{"formula": "ordered Cd0.5Mg0.5O", "sg": "R-3m", "case": "(10-10) surface plane, thickness t = 3.6 Å", "xc": "DFT (PBEsol)", "VBM depth below vacuum [eV]": 4.99}